Simulation summary

We ran PBEsol on Mn4Zn3GaPb4 intermetallic (space group Amm2, No. 38) (remark: not the ground state) and found that its computed band gap is 0.00 eV.
We ran optB88-vdW on Ni2Co3Pd intermetallic (space group P-6m2, No. 187) (-1% (11-20) biaxial strain) and found that its computed band gap is 0.00 eV.